Computed values

| Compound | Symmetry | Functional | Field gradient Vzz (La) [×10²¹ V/m²] | Field gradient's asymmetry (La) | Quadrupole coupling size (La) [MHz] | Highest NQR line (La) [MHz] | Field gradient Vzz (Ni) [×10²¹ V/m²] | Field gradient's asymmetry (Ni) |
|---|---|---|---|---|---|---|---|---|
| La2NiRh4Sb3 | P-4m2 | r²SCAN | 1.78 | 0.12 | 8.85 | 1.89 | 2.20 | 0.00 |